Computed values

Co3PtSi4 in R3, no. 146 / r2SCAN meta-GGA / DOS within ~0.2 eV of E_F: 0.419 states/eV per atom
IrPtNiAl3 in P4mm, no. 99 / DFT (PBE) (remark: doubtful: the average over energy may be far from the value at the Fermi level itself, and can even change the other way) / DOS within ~0.2 eV of E_F: 0.321 states/eV per atom
TaMoS4 in P-6m2, no. 187, (0001) biaxial strain, ε_∥ = +1.5%, ε_⊥ = 0 / DFT-LDA / DOS within ~0.2 eV of E_F: 0.396 states/eV per atom / E(ε) − E(0): 7.035 meV per atom / mean in-plane normal stress in the tension-positive convention: 4.174 GPa
perovskite-type YRh3B in Pm-3m, +4.5% biaxial strain in the (110) plane, other dimensions held / DFT (PBEsol) / DOS within ~0.2 eV of E_F: 0.760 states/eV per atom / E(ε) − E(0): 73.39 meV per atom / mean in-plane normal stress in the tension-positive convention: 16.45 GPa